With PET-OMat-S (machine-learned potential), we obtain for hexagonal Sr-La compound SrLa [P6̄m2, no. 187] a bulk elastic modulus of 17 GPa.

With r2SCAN meta-GGA, we obtain for TaVCrRu [P4mm] a theoretical density of 11.44 g cm⁻³, a mean nearest-neighbor separation of 2.590 Å, a lattice parameter a of 3.028 Å, a lattice constant c of 6.093 Å and an average distance from the Cr site to its 14 nearest neighbors of 2.782 Å.

Calculations on SrAl2H2 [P-3m1] with HSEsol yield a DOS within ~0.2 eV of E_F of 0.034 states/eV per atom.

Calculations on InAl2N3 [P3m1] (-1% uniaxial strain along [0001]) with r2SCAN-L yield a calculated band-gap energy of 1.41 eV.

Calculations on cubic La-Pt-Pd compound LaPt₄Pd [F4̄3m, no. 216] with GGA-PBEsol yield a DOS within ~0.2 eV of E_F of 0.563 states/eV per atom, a Voigt–Reuss–Hill shear modulus of 75.54 GPa, a VRH Young's modulus of 200.1 GPa, a single-crystal elastic constant C11 of 273.3 GPa, a single-crystal elastic constant C12 of 148.5 GPa and a single-crystal elastic constant C44 of 85.80 GPa.

With DFT-LDA, we obtain for beta-GaS (under +1.2% shear between [11̄00] and [0001]) a lowest q = 0 optical phonon frequency ν_opt (minus sign if imaginary) of 22.80 cm-1.

With r2SCAN meta-GGA, we obtain for trigonal CsPbInCl₆ (cesium lead indium chloride) [P312, no. 149] (uniaxial strain ∥ [112̄0]: -2.4%) a strain energy per atom of 0.473 meV per atom and a longitudinal stress in uniaxial tension (+) or compression (−) of -0.163 GPa.

With PET-OMAD-S (machine-learned potential), we obtain for rhombohedral CdZn₆O₇ (cadmium zinc oxide) [R3m, no. 160] a lowest q = 0 optical phonon frequency ν_opt (minus sign if imaginary) of 32.22 cm-1, an average κ_L at 300 K of 13.50 W/(m·K), a lattice contribution to the thermal conductivity normal to the c axis at 300 K of 16.38 W/(m·K), a c-axis component of the lattice thermal conductivity tensor at 300 K of 7.727 W/(m·K) and a Tr(κ_L)/3 at 300 K with zero isotopic mass variance of 14.39 W/(m·K).